Simulation summary

crystal & space group & theory & result & observed \\
\hline
K2Nd2Sb2O & I4/mmm & r²SCAN & density 4.66 g/cm³; energy above competing phases 53 meV/atom; states at Fermi level 0.13 per eV per atom & - \\
MoF4 & Fdd2 & r²SCAN+U+rVV10 & density 4.27 g/cm³; energy above competing phases 23 meV/atom & - \\
Al2O3 & C2/c & r²SCAN & density 3.98 g/cm³; cohesive energy 6.18 eV/atom & Al2O3 (corundum, R-3c): cohesive energy 731 kcal/mol; Al2O3 (α (corundum), R-3c): density 3.97 g/cm³ (298 K) \\
CaLa$_{3}$Mg$_{5}$ & P4/nmm & r²SCAN & density 3.51 g/cm³; energy above competing phases 9 meV/atom; cohesive energy 2.61 eV/atom; states at Fermi level 0.79 per eV per atom & - \\
Cd$_{4}$MnTeSe$_{4}$ & I$\bar{4}$ & r²SCAN+rVV10 & density 5.47 g/cm³; energy above competing phases 16 meV/atom; cohesive energy 2.91 eV/atom & - \\
NbIn$_{5}$Al & P4/mmm & r²SCAN & density 6.89 g/cm³; energy above competing phases 367 meV/atom; cohesive energy 2.91 eV/atom; states at Fermi level 0.45 per eV per atom & - \\
IrCuSi$_{2}$ & C2/c & r²SCAN & density 9.13 g/cm³; energy above competing phases 59 meV/atom; cohesive energy 5.50 eV/atom; states at Fermi level 0.15 per eV per atom & - \\
Ru3S5F2 & Pc & r²SCAN+rVV10 & density 5.69 g/cm³; energy above competing phases 25 meV/atom; cohesive energy 4.74 eV/atom & - \\
AlSnTaO$_{6}$ & P2$_{1}$2$_{1}$2 & r²SCAN+rVV10 & density 7.37 g/cm³; energy above competing phases 35 meV/atom; cohesive energy 6.42 eV/atom & - \\
CoFeVO$_{5}$ & C2/c & r²SCAN+U & density 4.21 g/cm³; energy above competing phases 35 meV/atom & - \\
CaSiAs2S6 & P1 & r²SCAN & density 2.36 g/cm³; energy above competing phases 106 meV/atom; cohesive energy 3.73 eV/atom & - \\
Ca$_{3}$SiSe$_{5}$ & R3m & r²SCAN & density 3.50 g/cm³; energy above competing phases 97 meV/atom; cohesive energy 4.24 eV/atom & - \\
Co$_{2}$RhSb$_{3}$ & P2/m & r²SCAN+rVV10 & density 8.69 g/cm³; energy above competing phases 50 meV/atom; cohesive energy 4.27 eV/atom; states at Fermi level 0.34 per eV per atom & - \\
Sc$_{2}$SnTe$_{5}$ & C2/m & r²SCAN+rVV10 & density 5.73 g/cm³; energy above competing phases 48 meV/atom; cohesive energy 3.98 eV/atom; states at Fermi level 0.37 per eV per atom & - \\
DyCo₄B & P6/mmm, No. 191 & r²SCAN & density 9.26 g/cm³; energy above competing phases 54 meV/atom; states at Fermi level 0.99 per eV per atom & - \\
Sc$_{3}$N & C2/m & r²SCAN & density 3.33 g/cm³; energy above competing phases 100 meV/atom; cohesive energy 5.22 eV/atom; states at Fermi level 0.49 per eV per atom & - \\